Calculated properties

Crystal  Space group  Functional  Absorptive part of the interband relative permittivity at 0.5 eV  Absorptive part of the interband relative permittivity at 0.75 eV  Absorptive part of the interband relative permittivity at 1 eV  Absorptive part of the interband relative permittivity at 1.25 eV  Absorptive part of the interband relative permittivity at 1.5 eV  Absorptive part of the interband relative permittivity at 2 eV
SrCaCu2Zn2  P-3m1  r²SCAN  62  22  11  17  21  7.6
BaGa₂Ir₂  I4/mmm  r²SCAN  19  26  36  36  25  21